Calculated properties

Sr₃Ta₂O₈ (C2/c, No. 15), T = 300 K / r²SCAN / heat-carrier mean free path (median) 58 nm / median group velocity of heat-carrying phonons 2.6 km/s / κ-weighted median phonon relaxation time 17 ps
Sr₂InOsO₆ (P2₁/c, No. 14), T = 300 K / r²SCAN / heat-carrier mean free path (median) 29 nm / median group velocity of heat-carrying phonons 2.8 km/s / κ-weighted median phonon relaxation time 8.7 ps
pyrochlore cadmium pyroantimonate, T = 300 K / r²SCAN / heat-carrier mean free path (median) 43 nm / median group velocity of heat-carrying phonons 3.0 km/s / κ-weighted median phonon relaxation time 16 ps
MgZnTi2O6 (R3), at 300 K / r²SCAN / heat-carrier mean free path (median) 51 nm / median group velocity of heat-carrying phonons 4.3 km/s / κ-weighted median phonon relaxation time 9.3 ps